Simulation summary

Crystal  Space group  Theory  Result
K3VMo3O13·2H2O  C2/m  DFT (r2SCAN)  C11 43.6 GPa; C12 23.6 GPa; C13 20.6 GPa; C22 48.8 GPa; C23 19.6 GPa; C33 58.6 GPa
FeGa4NiSc2  Amm2  DFT (r2SCAN)  C44 39.2 GPa; C55 75.6 GPa; C66 87.7 GPa
Ca2MoO6Y  C2/m  r2SCAN+U  C44 85.4 GPa; C55 80.9 GPa; C66 42.6 GPa; C15 11.9 GPa; C25 -19.2 GPa; C35 -23.2 GPa
AsCuF5  C2/c  r2SCAN+rVV10  C46 -1.2 GPa